{"formula": "MgYCu4", "sg": "F-43m", "xc": "r2SCAN", "E_f [eV per atom]": -0.23}
{"formula": "monoclinic PtSBr2", "sg": "P21/m, No. 11", "case": "+2% isotropic strain within the (100) plane", "xc": "LDA", "lowest zone-centre optic mode frequency (negative when imaginary) [1/cm]": 49.72}
{"formula": "tetragonal Y2GaAlC", "sg": "P4/mmm, No. 123", "xc": "HSE06", "E_f [eV per atom]": -0.55}
{"formula": "monoclinic Tl2In3Cl2Br3", "sg": "Cm, No. 8", "xc": "PBEsol", "remark": "doubtful", "low-frequency dielectric constant": 27.5}
{"formula": "monoclinic In3GaTeS3", "sg": "Pm, No. 6", "xc": "EV93", "mean high-frequency relative permittivity": 9.080, "orientationally averaged refractive index in the long-wavelength limit": 3.013}
{"formula": "trigonal CdHgZn6Se8", "sg": "P3m1, No. 156", "xc": "PET-MAD-S 1.6 (machine-learned potential)", "mean atomic volume [Å^3/atom]": 24.3}
{"formula": "orthorhombic BaMgS2", "sg": "Pnma, No. 62", "xc": "r2SCAN", "κl,avg (300 K) [W/m·K]": 2.639, "directionally averaged lattice thermal conductivity at 300 K without isotope scattering [W/m·K]": 2.674}
{"formula": "YNi", "sg": "Pm-3m", "xc": "PBEsol", "remark": "doubtful: two programs disagree under PBEsol", "electrical resistivity at 300 K [uOhm cm]": 10.4}
{"formula": "rhombohedral Mg3Zn2O5", "sg": "R-3m, No. 166", "case": "under 2 GPa", "xc": "r2SCAN", "dilatation ΔV/V [%]": -1.087}
{"formula": "tetragonal Na2Fe2OSe2", "sg": "I4/mmm, No. 139", "xc": "PBEsol", "remark": "without LO-TO splitting", "highest phonon wavenumber at q = 0 (without LO–TO splitting) [1/cm]": 460}
{"formula": "orthorhombic HfPdSn", "sg": "Cmcm, No. 63", "xc": "r2SCAN", "computed bandgap energy [eV]": 0.00}
{"formula": "tetragonal TaZnAl2", "sg": "P4/mmm, No. 123", "xc": "HSE06", "computed bandgap energy [eV]": 0.00}